DFT results

Formula & Case & Theory & Remark & Core-level P 2p3/2 binding energy (from the vacuum level of the adsorbate-free surface, calibrated to one measured line) [eV] \\
\hline
Si(100)-p(2×2) (clean, buckled dimers) & P atom (bonded to 2 Si of the surface) of reacted PCl3 (split into P (on Si) and 3 × Cl (on Si)), surface coverage 0.85 nm⁻² & HSE06 ΔSCF on r2SCAN+rVV10 geometries & its lab check passed, but had no case like this; other products may be lower & 133.05 \\